First-principles data

Calculations on the reaction Mo(CO)6 → Mo(CO)5* + CO on amorphous HfO2 slab terminated by 6.7 F per nm² (1.19 nm² cell, gas at 10 Pa) with transition-state theory on rev-vdW-DF2//r2SCAN+rVV10 (remark: this method missed its lab check on sticking probabilities; includes a rearrangement of the surface; one patch of a glass that a learned potential made; the slab has a lower form) yield a log10(r_net / s⁻¹) per site at 150 °C, competing reactions neglected of -10.4, a log10(r_net / s⁻¹) per site at 250 °C, competing reactions neglected of -8.5, a log10(r_net / s⁻¹) per site at 350 °C, competing reactions neglected of -7.3 and a log10(r_net / s⁻¹) per site at 450 °C, competing reactions neglected of -6.3.